We ran Ziman's formula (on r2SCAN's electron-phonon coupling, with PBEsol's spin-orbit correction) on rhombohedral Ge5Te6 (R-3m, No. 166) and found that its rise of the phonon-limited resistivity with temperature at 300 K in r2SCAN, with any correction for spin-orbit coupling is 0.342 % per K.
We ran r2SCAN on Mg4ZnSe5 (P21) and found that its bulk modulus is 52 GPa.
We ran Eliashberg theory (on r2SCAN's linear response, with PBEsol's spin-orbit correction) on tetragonal HfTaSe (P4/nmm, No. 129) and found that its product of λ and the phonons' mean square energy in r2SCAN, with any correction for spin-orbit coupling is 178 meV² and its logarithmic mean energy of the phonons that couple in r2SCAN, with any correction for spin-orbit coupling is 13.8 meV.
When hexagonal Ti3Ni13 (P-6m2, No. 187) is calculated with r2SCAN, the largest atomic moment is 0.97 μB, the magnetisation is 0.21 T, the size of the spin polarisation at Fermi level is 81 % and the lead of parallel spins over the best other order is 7 meV per magnetic atom.
We ran Boltzmann equation in r2SCAN+U on monoclinic Bi2MgMnO6 (P2_1/c, No. 14) (temperature: 300, grain: 50) and found that its mean width of the phonons, as a share of their frequency, at 300 K by the Boltzmann equation in r2SCAN+U is 4.59 % and its share of the lattice thermal conductivity that is tunnelling between modes at 300 K by the Boltzmann equation in r2SCAN+U is 41.11 %.
We ran ensemble Monte Carlo (on r2SCAN's valleys corrected by HSE06) on orthorhombic CsLaZnTe3 (Cmcm, No. 63) (remark: with couplings borrowed from higher states) and found that its mean velocity of electrons over their first 50 nm at 100 kV/cm is 0.69 10⁷ cm/s and its drift velocity of electrons at 100 kV/cm is 0.64 10⁷ cm/s.
We ran time-dependent LDA on orthorhombic Cu2ZnSiS4 (Pmn2_1, No. 31) and found that its main peak of electron energy loss by TDDFT is 19.4 eV.
We ran r2SCAN on monoclinic Zr2Ni6Cu (C2/m, No. 12) and found that its formation energy is -0.36 eV per atom.
When tetragonal CuAl3P2Se2 (P-4m2, No. 115) is calculated with PBEsol, with the gap widened to HSE06's, the electronic permittivity with the gap widened to HSE06's is 6.9 and the static permittivity with the gap widened to HSE06's is 9.0.
We ran r2SCAN on monoclinic Ag2MgMnO4 (P2/m, No. 10) and found that its density is 6.32 g/cm³, its energy above competing phases is -44 meV/atom and its cohesive energy is 4.39 eV/atom.
We ran HSE06 on Ag2CdSiTe3S (Cm) and found that its computed least direct gap is 1.20 eV.
We ran r2SCAN on the hexagonal DyFe4Be (0001) surface (P6/mmm, No. 191) and found that its surface energy is 1.93 J/m².